initially bare TiN(100), then modified (N replaced by 3 Cl: 5.6 per nm²), recoil ejection of TiCl3 from the surface, kick along the outward normal to the group TiCl3 as a whole, which has 2 Ti-Cl bonds to the surface and whose Ti lies 1.39 Å below the highest atom, 0.71 nm² cell at 0 K by r2SCAN → mean length of its Ti-Cl bonds to the surface before the kick 2.42 Å, mean Ti–Cl bond distance within the group prior to the kick 2.20 Å, sum of Bader charges over the group's atoms prior to recoil 0.51 e, net Bader charge of the kicked titanium atom prior to recoil 1.98 e, mean Bader charge ⟨q_Cl⟩ of its bonding partners before the recoil -0.63 e